First-principles data

At the r²SCAN on r²SCAN+rVV10 geometries level, a C atom (bonded to 3 H and Si; C-Si 1.84 Å; one of 2 alike) of intact adsorbed SiMe3(NMe2) on clean β-Si3N4(10-10) surface (areal coverage of 0.76 per square nanometer) (remark: a bond of the surface opens) shows a Bader charge of C (ground state) of -0.85 e, a Bader charge of C (with the core hole, counting its charge) of -1.45 e and an adsorbate's gain of Bader electrons with the core hole (which overstates the charge transfer) of 0.10.